cobalt monoaluminide (Pm3̄m), uniaxial deformation normal to the (111) planes, Poisson effect suppressed | DFT (r2SCAN) | small-strain longitudinal modulus 420 GPa
reaction SiCl₃CH₃* → CH₃* + SiCl₃* on Si/Ti-terminated C54-TiSi₂(131) (axes a < b < c) | r2SCAN+rVV10//rev-vdW-DF2 (remark: the same calculation in rev-vdW-DF2 missed its lab check; the path may rise further; only an estimate, as no saddle converged; further bonds break past the saddle) | forward activation barrier from the adsorbed reactant 0.68 eV | apparent activation energy relative to the gas-phase reactant -0.33 eV
O vacancy in the interfacial region of orthorhombic Hf₀.₅Zr₀.₅O₂(100) on amorphous Al₂O₃, 0.0 Å into the amorphous Al2O3 from interface 1, total charge +2, reaction: H in the O vacancy + H on a nearby anion → the vacancy + H2 | hybrid DFT (HSE06) (remark: one path at one site in one model; not checked against measurements) | Ea,fwd 1.15 eV | backward barrier 0.16 eV | energy change of the reaction (products minus reactants) 0.98 eV
zirconium(III) nitride (Fm3̄m), Geᵢ diffusion | RPBE on r2SCAN geometries (remark: not checked against measurements) | barrier to long-range 3D migration 2.87 eV | dissolution energy of Ge at the rate-limiting saddle point (reference: bulk germanium) 10.74 eV
molybdenite (moly disulfide) (P6₃/mmc), pair made of a F-for-S substitution and a C-for-S substitution (FS–CS), 2H polytype, at the measured lattice, charge -1, Cs symmetry, local vibrational mode: the highest of 4 | DFT (r2SCAN) | harmonic isotope shift ν(¹³C) − ν(¹²C) for substitution of the defect C atom -26.5 cm⁻¹
amorphous oxide of Ga and Zn in the atomic ratio 2:1, Zn atom (bonded to 5 O; to 4 O without the defect; 2.81 Å from the defect) at interstitial H (charge -1; as H on metal; nearest metals Ga at 1.6 Å, Ga at 2.7 Å, Zn at 2.8 Å, Zn at 3.0 Å and Ga at 3.0 Å) | LAK on r2SCAN geometries (remark: such values missed their lab check; a learned potential made the glass; usually not the lowest form at this charge; includes a lasting rearrangement of the glass) | ⁶⁷Zn C_Q 27.7 MHz
amorphous phase of GeSe₂, one N2 molecule, at the bottleneck of one simulation cell, centered 2.4 Å from the nearest atom of the unperturbed glass, shortest guest–host contact N···Se 2.90 Å | r2SCAN on r2SCAN+rVV10 geometries (remark: not checked against measurements; a learned potential made the glass; counted from a lower form of the glass; the top is approximate, as no saddle converged) | migration barrier from the lowest-energy site to the highest saddle point on the most favorable path through the glass 1.10 eV
amorphous In-Ga-Zn oxide (In:Ga:Zn = 5:1:3), H on metal at interstitial H (charge -1) | DFT (r2SCAN) (remark: such values missed their lab check, which had only other elements; a learned potential made the glass; some sites include a lasting rearrangement of the glass; most sites probably have a lower form) | absolute ²H quadrupole coupling constant C_Q, averaged over 24 sites 0.052 MHz | lower end of the range of ²H C_Q magnitudes at 24 sites 0.022 MHz | largest ²H NMR quadrupolar coupling magnitude C_Q in a set of 24 sites 0.096 MHz | ²H C_Q magnitude std. dev. (1σ, 24 sites) 0.020 MHz | site-averaged ²H quadrupolar coupling magnitude abs(C_Q) over 8 sites bonded to 2 In 0.052 MHz | mean magnitude of the nuclear quadrupole coupling constant C_Q of ²H over the 8 sites bonded to 1 In and 1 Zn 0.055 MHz
a-InGaZnO (In:Ga:Zn = 2:1:3), In atom (bonded to 6 O; 3.75 Å from the defect) at an O vacancy holding one H (charge -1; as H on metal; the missing O was bonded to 2 In and 2 Zn; nearest metals In at 2.2 Å, In at 2.3 Å, Zn at 2.4 Å, Ga at 2.9 Å and Zn at 3.0 Å) | HSE06 on r2SCAN geometries (remark: such values missed their lab check, which had only other elements; a learned potential made the glass; it may ionize in a larger cell; metals trap two of the electrons, and in HSE06 such forms are almost never as stable as charge +1; the sign means little, as η is near 1) | ¹¹⁵In nuclear quadrupole coupling constant (C_Q) -222 MHz
Si₀.₅Ge₀.₅(100)-(2×1) with the dangling bond of every dimer atom saturated by one Cl, O atom (bonded to 2 Si of the surface; O-surface Si 1.62 to 1.63 Å) of reacted O3 (split into 2 × O (on Si) and O (on Ge and Si)), 0.82 nm⁻² coverage | r2SCAN+rVV10 (remark: one random arrangement of the alloy; other products may be lower) | vertical offset Δz from the highest non-H atom of the pre-adsorption surface -1.5 angstrom
inward transport of atomic oxygen at the silicon-terminated (112) facet of MoSi₂ in its tetragonal form, most weakly bound atom of a 9.7 atoms/nm² O adlayer (8 per cell), the rest remaining adsorbed, from its most stable subsurface site within 2.15 Å of the surface to its most stable site at a depth of 2.15–4.3 Å | rev-vdW-DF2 (remark: not checked against measurements; the layer reconstructs the surface, and other reconstructions may be lower; a whole plane shifted sideways, so it may depend on the slab's size; metastable, as a structure with a displaced host atom lies over 1 eV lower; not the effective barrier, as the route passes a lower minimum that would trap the atom) | ETS − EIS without zero-point energy 3.17 eV
monoclinic gallium sesquioxide, pair made of an interstitial Li atom and a Be-for-Ga substitution (Liᵢ–Be_Ga), charge +1, spin 1/2, on the Ga site with 4 O at a mean 1.84 Å, about Cs symmetry, nucleus: Ga with 6 O at 1.91 to 2.08 Å, 2.08 Å from the atom with the most spin, mean of 2 alike | DD-PBE0 on HSE06 geometries | ⁶⁹Ga quadrupole coupling constant -10.4 MHz | net unpaired spin inside the atomic Voronoi polyhedron -0.006 electrons
antipolar Pbca polymorph of Hf₀.₅Zr₀.₅O₂ containing 6.25% aluminum in its cation sublattice and 3.12% fluorine in its anion sublattice, stress-free, Hf₁₅Zr₁₅Al₂O₆₂F₂ SQS supercell, one configuration | r2SCAN+rVV10 | V/N_cation 32.92 Å^3
perovskite SrHfO3 with 1 La for Sr and 1 Li for Sr in 8 formula units, lowest arrangement found, stress-free, space group Pm | r2SCAN+rVV10 (remark: not checked against measurements) | VBM O fraction 0.94 | normalised weight w_Hf at the conduction band edge 0.80 | normalised weight w_Sr at the conduction band edge 0.11 | normalised weight w_O at the conduction band edge 0.06
single chlorine atom on the (100) face of iridium | r2SCAN+rVV10 | nearest Ir neighbor distance in the transition-state geometry of the most favorable hop 2.49 angstrom | adatom height at the transition state of the easiest hop, relative to the clean surface's outermost atom 1.72 angstrom | q_Bader(TS), lowest-barrier hop -0.38 e | size of the adatom's Hirshfeld spin moment at the activated state of the easiest hop 0.00 Bohr magnetons
α-cristobalite SiO₂(101) with a single-silanol density of 4.9 nm⁻², band of the O-H stretch of weakly hydrogen-bonded OH bonded to Si (the higher in wavenumber of 2 such; 2 modes per cell) at the reacting site after the step O-H* + HfCp2Me2 → O-Hf(C5H5)2Me* + CH4, supercell cross-section 1.6 nm² | r2SCAN+rVV10 (remark: such values missed their lab check in r2SCAN+rVV10; the product may have lower forms) | mean harmonic wavenumber weighted by IR intensity 3721 cm⁻¹ | harmonic vibrational frequency upon H-to-D isotopic substitution 2710 cm⁻¹
a-InGaZnO (In:Ga:Zn = 4:1:1), In atom (bonded to 5 O; 3.48 Å from the defect) at an O vacancy (charge +2; the missing O was bonded to 2 In and 1 Ga; nearest metals Ga at 2.2 Å, In at 2.3 Å, In at 2.4 Å, Zn at 3.0 Å and In at 3.0 Å) | DFT (r2SCAN) (remark: not checked against measurements; a learned potential made the glass; includes a lasting rearrangement of the glass; without the cell's charged background, about 0.2 eV higher per unit of positive charge; with the core hole its sign may differ) | In 1s BE shift (initial state only) vs. mean In BE of the defect-free film 0.03 eV | defect-induced initial-state shift in the In 1s binding energy of the same atom -0.04 eV
amorphous oxide of In and Ga in the atomic ratio 1:1, O atom (of a hydroxyl; neighbours Ga at 1.90 Å (which has 5 O), In at 2.08 Å (5 O); H at 0.966 Å; 0.97 Å from the defect) at interstitial H (charge +1; as a hydroxyl; nearest metals In at 2.5 Å, Ga at 2.5 Å, Ga at 2.7 Å, Ga at 3.1 Å and Ga at 3.1 Å), broadened by 1 eV, energy scale aligned to the experimental peak of ZnO | r2SCAN with half a core hole (remark: not checked against measurements; a learned potential made the glass; includes a lasting rearrangement of the glass) | O K-edge XANES peak height (absolute cross section, peak 1 of 3) 1.18 Mb | O K-edge absorption cross section at the 2nd of 3 peaks 1.16 Mb | photoabsorption cross-section σ at the 3rd of 3 O K-edge peaks 0.61 Mb
the aqueous cleavage of the Si-N bond of Si(NH2)2(OH)-NHSiH3 (a cluster model of silicon nitride) by acid hydrolysis with H3O⁺, 6 further explicit waters, etchant at 1 mol/L, associative path | PBE0-D3(BJ)/SMD//B3LYP-D4 (remark: this method missed its lab check) | ΔG(INT4) vs. separated reactants (adduct, 25 °C) -28.3 kJ/mol | free energy ΔG at 25 °C of transition state 5 (transfer of hydrogen) relative to the free reactants -15.6 kJ/mol | ΔG for forming the fifth intermediate, an adduct, from the separate reactants at 25 °C -28.5 kJ/mol | ΔG‡ of the Si-N bond-breaking transition state TS6 with respect to the separated reactants at 25 °C -11.2 kJ/mol | G_rel of the product complex (25 °C, reference: infinitely separated reactants) -101.0 kJ/mol
a-InGaZnO (In:Ga:Zn = 5:1:6), Zn atom (bonded to 4 O; 3.98 Å from the defect) at an O vacancy holding one H (charge +1; as H on metal; the missing O was bonded to 3 In and 1 Zn; nearest metals Zn at 2.0 Å, In at 2.3 Å, In at 2.4 Å, In at 2.8 Å and In at 2.8 Å) | LAK on r2SCAN geometries (remark: such values missed their lab check; a learned potential made the glass) | ⁶⁷Zn C_Q -13.0 MHz
bilayer of H-WSeTe (Se-W-Te from the bottom) in AbA CaC stacking, site order: bottom to top, uppercase = anion | rev-vdW-DF2 (remark: not checked against measurements) | VBM relative to the vacuum level above -4.194 eV | EC − E_vac,top -3.406 eV
amorphous InGaZnO4, O atom (bonded to 2 In, 1 Ga and 1 Zn; 3.24 Å from the defect) at an O vacancy holding one H (charge -1; as H on metal; the missing O was bonded to 2 Ga and 1 Zn; nearest metals Ga at 1.4 Å, Zn at 1.9 Å, Ga at 2.3 Å, Ga at 3.0 Å and Zn at 3.4 Å) | HSE06 on r2SCAN geometries (remark: such values missed their lab check; a learned potential made the glass; it may ionize in a larger cell; metals trap two of the electrons, and in HSE06 such forms are almost never as stable as charge +1) | ¹⁷O C_Q 2.02 MHz
metallic silver (Fm3̄m), under uniaxial tension along [100], all other stress components relaxed | DFT (r2SCAN) | Young's modulus E in the linear elastic regime 41 GPa
β-Si₃N₄(101̄0) surface with 4.5 NH₂ and 4.5 NH groups per nm², surface Si atom (bonded to 3 N, and to O of the adsorbate; 1.3 Å below the adsorbate-free surface's top heavy atom) beside adsorbed atomic O, 0.76 nm⁻² coverage | PBEsol ΔSCF on r2SCAN+rVV10 geometries (remark: its lab check passed, but had no case like this; at best metastable, as a reacted form is lower; a bond of the surface opens) | Si 2p3/2 BE (vs. E_vac of the adsorbate-free surface, one-point calibration to experiment) 105.74 eV | Si 2p3/2 chemical shift referenced to the substrate's own Si 2p3/2 line 0.29 eV